First-principles data

Task: estimate the HSE06 result for As replacing Al (As_Al) in w-AlN (net charge: -1, unpaired electrons: 1) (remark: from a small supercell, whose images affect the defect strongly).
Answer: smallest eigenvalue of the on-site force-constant matrix of As 9.7 eV/Å², intermediate principal on-site spring constant k_mid of arsenic 15.5 eV/Å² and on-site force constant of As along the stiffest direction 16.3 eV/Å²